Computed values

Crystal  System  Functional  Remark  Centroid of the Hf d resonance in the conduction band with respect to the VBM [eV]  Bottom of the Hf d level in the conduction band, measured from the valence band maximum [eV]  top of the Hf d states in the conduction band, measured from the valence band maximum [eV]  Electron occupancy of the resonant Hf d level in the CB [%]  Hf site-projected character of the CB-resonant Hf d state [%]
crystalline InGaZnO$_{4}$ (R3m) at a substitutional Hf doping level of 3.1×10²¹/cm³ (In-site fraction 25%)  crystalline, Ga and Zn in distinct layers, ordered neutral dopants, lattice constants fixed at pristine r2SCAN values, SOC neglected  LAK on r2SCAN geometries  not checked against measurements  5.43  4.44  6.49  0.0  51
β-phase Ga$_{2}$O$_{3}$ (C2/m) doped on Ga sites to Hf/(Hf + Ga) = 2.5 at.% (9.5×10²⁰ Hf atoms/cm³)  neutral dopant in a periodic supercell, site coordinated by 6 O, undoped r2SCAN lattice parameters, without SOC  LAK on r2SCAN geometries  not checked against measurements  6.06  5.55  6.53  0.0  53
β-phase Ga$_{2}$O$_{3}$ (C2/m) doped on Ga sites to Hf/(Hf + Ga) = 1.67 at.% (6.3×10²⁰ Hf atoms/cm³)  neutral dopant in a periodic supercell, site coordinated by 6 O, undoped r2SCAN lattice parameters, without SOC  LAK on r2SCAN geometries  not checked against measurements  6.02  5.59  6.39  0.0  48
β-Ga$_{2}$O$_{3}$ (C2/m) with substitutional Hf_Ga at a concentration of 3.2×10²¹ cm⁻³ (8.33% of Ga sites)  neutral dopant in a periodic supercell, site coordinated by 6 O, undoped r2SCAN lattice parameters, without SOC  r²SCAN  not checked against measurements  6.07  5.55  6.65  0.0  57